## Si (001) (2×1 phase, H-capped elsewhere), band of the rock of SiH3 bonded to Si (2 modes per cell) at the reacting site after the step Si2H6(g) → SiH3* + SiH3* (at neighbouring atoms of two dimers in one row (bare Si and bare Ge)), 2.4 nm² supercell
rev-vdW-DF2 results
remark: not checked against measurements; the product may have lower forms
surface-normal component of the infrared intensity per cell: 1.9 km/mol

## amorphous SiO2 surface carrying 4.1 × 10¹⁴ OH/cm², band of the rock of CH3 bonded to C (mixed with the C-C stretch of CH2 bonded to C and Si; wag of CH2 bonded to C and Si; the higher in wavenumber of 2 such; one mode per cell) at the reacting site after the step O-H* + Si(nPr)Cl3 → O-Si(nPr)Cl2* + HCl, 1.5 nm² supercell
r2SCAN+rVV10 results
remark: not checked against measurements; one small patch, and a learned potential made the glass; the product may have lower forms
surface-normal component of the infrared intensity per cell: 2.2 km/mol